Within r2SCAN+rVV10 and r2SCAN, In$_4$Se$_3$S (space group P6$_3$mc) is found to have a mean polar LO phonon energy of 28 meV.
platinum pyrophosphate (PtP$_2$O$_7$) (space group P2$_1$/c) was studied in DFT (r2SCAN), where its mean polar LO phonon energy equals 99 meV.
Within DFT (r2SCAN), KLi2As (space group Pmmn) is found to have a mean polar LO phonon energy of 22 meV.
Within r2SCAN+rVV10 and r2SCAN, cesium peroxide (Cs$_2$O$_2$) (space group Immm) is found to have a mean polar LO phonon energy of 33 meV.
Within DFT (r2SCAN), hexagonal Ga2S3 (space group P61) is found to have a mean polar LO phonon energy of 33 meV.
Within DFT (r2SCAN), SiP2O7 (space group P63/m) is found to have a mean polar LO phonon energy of 110 meV.
Sb$_2$TeSe$_2$ (space group R-3m) was studied in r2SCAN+rVV10 and r2SCAN, where its mean polar LO phonon energy equals 18 meV.
Within r2SCAN+rVV10 and r2SCAN, CdZnTe$_2$ (space group P3m1) is found to have a mean polar LO phonon energy of 23 meV.
Ba$_2$GeTe$_2$S$_2$ (space group P2$_1$/m) was studied in r2SCAN+rVV10 and r2SCAN, where its mean polar LO phonon energy equals 19 meV.
PdPt$_3$S$_8$ (space group R-3m) was studied in r2SCAN+rVV10 and r2SCAN, where its mean polar LO phonon energy equals 39 meV.
Within DFT (r2SCAN), KVO$_2$(SO$_4$) (space group P2$_1$2$_1$2$_1$) is found to have a mean polar LO phonon energy of 54 meV.
orthorhombic ruthenium sesquisilicide was studied in DFT (r2SCAN), where its mean polar LO phonon energy equals 37 meV.
Within DFT (r2SCAN), lithium nitride hydride (Li$_4$NH) (space group I4$_1$/a) is found to have a mean polar LO phonon energy of 80 meV.
Within DFT (r2SCAN), Li$_6$PS$_5$I (space group Cc) is found to have a mean polar LO phonon energy of 40 meV.
Ag3TaSe3S (space group R3m) was studied in r2SCAN+rVV10 and r2SCAN, where its mean polar LO phonon energy equals 26 meV.
Cu$_3$POSe$_3$ (space group Cm) was studied in DFT (r2SCAN), where its mean polar LO phonon energy equals 25 meV.